PBE+rVV10L gives Ta<sub>2</sub>Ru<sub>3</sub>Ni<sub>3</sub> intermetallic (#47) a V/N of 13.5 Å³ per atom.

DFT (r2SCAN) gives Al3GaS6 (R3) a hole effective mass (harmonic mean over directions) of 0.686 m₀.

DFT (r2SCAN) predicts that Al<sub>3</sub>Te<sub>2</sub>S (#139) (external pressure of 3 GPa) has an electronic density of states near the Fermi level (within about 0.2 eV) of 0.367 states/eV per atom.

MACE-MPA-0 (machine-learned potential) gives GaAl2P3 (P3m1) a V/N of 20.8 Å³ per atom.